First-principles data

Task: estimate the r2SCAN with HSE06 band edges result for an Ag(i) center in Dy2O3 (dysprosia) [Ia-3] (remark: a lower state may be missing; less sure for a partly filled d or f shell; the carriers may be the host's own; an unsure finite-size correction; a charge may not be stable; the host's gap may be too narrow).
Answer: transition level above valence band (+3/+2) 0.62 eV and transition level below conduction band (+3/+2) 4.83 eV

Task: estimate the HSE06 result for the (Sc(Ga) + P(N)) complex in wurtzite gallium(III) nitride (M_tot = 1 μ_B at q = +1, M_tot = 0 μ_B at q = 0) (remark: the pair isn't bound at some charges).
Answer: transition level above valence band (+1/0) 0.28 eV and transition level below conduction band (+1/0) 2.94 eV

Q: What does DD-RSH-CAM give for a Ge(As) center in ordered Ga0.875Al0.125As [F-43m] (ordered alloy, 16e, Ga×4 at 2.46 Å on average) (remark: spin-orbit coupling matters here, and is left out; may be too deep; this method missed its lab check)?
A: The transition level above valence band (0/-1) is 0.25 eV and the transition level below conduction band (0/-1) is 1.46 eV.

Q: What does r2SCAN+rVV10 with HSE06 band edges + a hydrogenic model with r2SCAN's band mass give for a Gd(Mo) center in rhombohedral molybdenum disulphide (remark: the carriers may be the host's own; this method missed its lab check; 4f levels left out)?
A: The transition level above valence band (0/-1) is 0.08 eV and the transition level below conduction band (0/-1) is 1.34 eV.

Task: estimate the r²SCAN result for N on O's site in rutile SnO2 [P42/mnm] (net spin 1 μB at charge 0 and 0 μB at charge -1) (remark: this method missed its lab check).
Answer: transition level above valence band (0/-1) 1.65 eV and transition level below conduction band (0/-1) 0.13 eV

Q: What does r2SCAN with HSE06 band edges give for a Nb(Zn) center in ordered Mg0.25Zn0.75Se [P-43m] (atomically ordered alloy) (remark: less sure for a partly filled d or f shell; a charge may not be stable; an unsure finite-size correction; the host's gap may be too narrow)?
A: The transition level above valence band (+3/+2) is 0.21 eV and the transition level below conduction band (+3/+2) is 2.43 eV.

Q: What does HSE06 give for B on Si's site next to a vacancy of Si in 4H-SiC [P63mc] (in its lowest form at each charge) (remark: the spin is unsure; the pair may not be bound; its two charges lie on unlike sites or axes; not checked against measurements)?
A: The transition level above valence band (-2/-3) is 2.69 eV, the pressure coefficient of the transition level's height above the valence band (-2/-3) is 10 meV/GPa and the pressure coefficient of the transition level's depth below the conduction band (-2/-3) is -8 meV/GPa.

Task: estimate the r²SCAN result for Hf on Si's site next to interstitial F in α-quartz SiO2 [P3221] (net spin 1 μB at charge 0 and 0 μB at charge -1, in a metastable form at charge -1) (remark: this method missed its lab check).
Answer: transition level above valence band (0/-1) 1.26 eV and transition level below conduction band (0/-1) 5.35 eV

Task: estimate the DD-r2SCAN result for Hf on Al's site next to Si on Al's site in wurtzite AlN [P63mc] (in its lowest form at each charge) (remark: its two charges lie on unlike sites or axes; not checked against measurements).
Answer: transition level above valence band (0/-1) 5.47 eV, pressure coefficient of the transition level's height above the valence band (0/-1) 28 meV/GPa and pressure coefficient of the transition level's depth below the conduction band (0/-1) 16 meV/GPa

Task: estimate the r²SCAN result for the (v(As) + Ga(As)) complex in zinc-blende gallium(III) arsenide (N↑ − N↓ equivalent to 0 μB at q = +1 and 1 μB at q = 0, higher-lying local minimum at q = 0) (remark: this method missed its lab check).
Answer: transition level above valence band (+1/0) 0.20 eV and transition level below conduction band (+1/0) 0.76 eV

Task: estimate the DD-r2SCAN result for the (Ti(Hf) + N(O)) complex in ordered Hf0.5Zr0.5O2 [Pc] (ordered alloy, lowest-energy configuration for each charge state) (remark: not checked against measurements).
Answer: transition level above valence band (+3/+1) 2.31 eV, pressure coefficient of the transition level's height above the valence band (+3/+1) -7 meV/GPa and pressure coefficient of the transition level's depth below the conduction band (+3/+1) 20 meV/GPa

Q: What does HSE06 give for the (H(i) + Si(C)) complex in C (carbon) [Fd-3m] (N↑ − N↓ equivalent to 1 μB at q = 0 and 0 μB at q = -1, higher-lying local minimum at q = -1) (remark: the pair isn't bound at some charges)?
A: The transition level above valence band (0/-1) is 3.80 eV and the transition level below conduction band (0/-1) is 1.50 eV.